Calculated properties

[r2SCAN+rVV10] clean AlN(10-10) surface, surface Al atom (bonded to 3 N, and to Cl of the adsorbate; level with the adsorbate-free surface's top heavy atom) beside reacted AlMe2Cl (split into CH3AlCl (on Al and N) and CH3 (on Al)), adsorption density 1.08 nm⁻² (remark: other products may be lower): shortest bond length Al-N = 1.78 Å, longest bond length Al-N = 1.89 Å, bond length Al-Cl (to the adsorbate) = 2.37 Å